Compound  Space group  Functional  Result
LuHS  P$\bar{6}$m2  r2SCAN+D4  magnetic moment 0.00 μB/atom
Tl$_2$TeO$_3$ (thallium tellurite)  P3  HSE06  formation energy -0.81 eV/atom